PET-OMAD-S (machine-learned potential) gives Al₃NPAs (P3m1) (-1% uniaxial deformation along [11̄00]) (remark: without LO-TO splitting) an ω_max(Γ) of 673 cm^-1.
Hartree-Fock gives BaAg₂S₂ (I4₁/amd) (remark: without LO-TO splitting) an ω_max(Γ) of 298 cm^-1.